DFT results

La<sub>2</sub>PtZn<sub>4</sub>Ge<sub>3</sub> (space group P-4m2) / DFT-r2SCAN / worst-axis resistivity scaling figure of merit ρ<sub>0</sub> × λ: 40.0 ×10⁻¹⁶ Ω m²
ordered Ta<sub>0.5</sub>Nb<sub>0.5</sub>WS<sub>4</sub> (space group Pmm2) / r2SCAN+rVV10 / worst-axis resistivity scaling figure of merit ρ<sub>0</sub> × λ: 640 ×10⁻¹⁶ Ω m²
BaIn<sub>4</sub>Ga<sub>2</sub> (space group Cmmm) / DFT-r2SCAN / worst-axis resistivity scaling figure of merit ρ<sub>0</sub> × λ: 18.5 ×10⁻¹⁶ Ω m²
CaNi<sub>9</sub>Si<sub>3</sub> (space group C2/m) / DFT-r2SCAN / worst-axis resistivity scaling figure of merit ρ<sub>0</sub> × λ: 18.0 ×10⁻¹⁶ Ω m²
Zr<sub>2</sub>Ni<sub>3</sub>Ge (space group P6<sub>3</sub>/mmc) / DFT-r2SCAN / worst-axis resistivity scaling figure of merit ρ<sub>0</sub> × λ: 26.4 ×10⁻¹⁶ Ω m²
ordered K<sub>0.5</sub>Li<sub>0.5</sub>RuO<sub>4</sub> (space group C2/m) / DFT-r2SCAN / worst-axis resistivity scaling figure of merit ρ<sub>0</sub> × λ: 158 ×10⁻¹⁶ Ω m² / transport spin polarization: 100 %
AuSn<sub>5</sub> (space group Cmmm) / DFT-r2SCAN / worst-axis resistivity scaling figure of merit ρ<sub>0</sub> × λ: 11.8 ×10⁻¹⁶ Ω m²
Ba<sub>2</sub>In<sub>2</sub>Sn<sub>3</sub> (space group C2/m) / DFT-r2SCAN / worst-axis resistivity scaling figure of merit ρ<sub>0</sub> × λ: 45.2 ×10⁻¹⁶ Ω m²